Computed values

GFN1-xTB (tight binding) run on Mo₃TaS₈ (No. 44), uniaxially strained by -1% along [001] finished: volume = 17.3 Å³/atom
PET-MAD-S 1.6 (machine-learned potential) run on Al₃Y₂N₅ (No. 71) finished: volume = 11.1 Å³/atom